TaTi$_{5}$ (P$\bar{6}$2m, #189) was studied in PET-OMAD-S (machine-learned potential), where its volume equals 17 Å³/atom.

ordered KSn$_{0.5}$Ge$_{0.5}$Te$_{2}$ (Fmm2, #42) was studied in MACE-MPA-0 (machine-learned potential), where its formation energy equals -0.5 eV/atom.

Within PET-OMAD-S (machine-learned potential), ordered Na$_{0.5}$Li$_{0.5}$NbS$_{2}$ (P$\bar{3}$m1, #164) is found to have a volume of 16 Å³/atom.

InZnAuHf (F$\bar{4}$3m, #216) was studied in PET-OMAD-S (machine-learned potential), where its volume equals 18 Å³/atom.

Within r²SCAN, ordered K$_{2}$PdTe$_{0.5}$Se$_{1.5}$ (Cm, #8) is found to have a density of 4.266 g/cm³, a mean distance to the nearest neighbour of 2.860 Å, a lattice constant a of 8.492 Å, a lattice constant b of 9.852 Å, a lattice constant c of 7.664 Å and a β of the conventional cell of 117.0 °.

ordered In$_{1.5}$Ga$_{0.5}$NAs (P3m1, #156) was studied in GGA-PBEsol, where its bulk modulus equals 84 GPa.

Within SOGGA11, B2PAs (P-4m2) (at 12 GPa) (remark: doubtful) is found to have a static dielectric constant of 10.

Within GGA-PBEsol, ordered Sn$_{0.5}$Ge$_{1.5}$SiN$_{4}$ (R$\bar{3}$m, #166) is found to have a bulk modulus of 245 GPa.

Within PET-OMat-S (machine-learned potential), AlCoNiTi (F$\bar{4}$3m, #216) is found to have a shear modulus (Hill average) of 59.74 GPa, a Young's modulus (Hill average) of 159.9 GPa, an elastic constant C11 of 200.7 GPa, an elastic constant C12 of 147.3 GPa, an elastic constant C44 of 101.6 GPa and a Poisson's ratio (Hill average) of 0.339.

Within r²SCAN, GaNi$_{2}$Co (P4/mmm, #123) (ε_[001] = -3%, uniaxial) is found to have a density of states within about 0.2 eV of the Fermi level of 0.600 states/eV per atom, a mean Fermi velocity of 2.854 10⁵ m/s, a spin polarisation near the Fermi level of -62.94 %, a largest spin moment on one atom of 1.798 μB, an energy relative to the unstrained cell of 4.349 meV/atom and a uniaxial stress, positive in tension of -3.773 GPa.

Within HSE, NiAl$_{2}$Si (P6$_{3}$/mmc, #194) is found to have a density of states within about 0.2 eV of the Fermi level of 0.453 states/eV per atom.

InZnAuSc (F$\bar{4}$3m, #216) was studied in GGA-PBEsol, where its lowest optical phonon at the zone centre (negative if imaginary) equals 100.0 cm⁻¹ and its electrons' mean free path at 300 K equals 8.293 nm.

Within AM05, AuSb$_{2}$ (Pnnm, #58) is found to have a density of states within about 0.4 eV of the Fermi level of 0.417 states/eV per atom.

CdYSi (P$\bar{6}$2m, #189) was studied in HSE, where its volume equals 21 Å³/atom.

Within SevenNet-l3i5 (machine-learned potential), Lu$_{2}$CN$_{2}$O$_{2}$ (P6$_{3}$/mmc, #194) is found to have a lowest optical phonon at the zone centre (negative if imaginary) of 22.26 cm⁻¹.

Within rVV10, ordered YInSe$_{2.5}$S$_{0.5}$ (Cm, #8) (ε_[001] = -4.5%, uniaxial) (remark: without LO-TO splitting) is found to have a highest zone-center phonon frequency of 273 cm-1.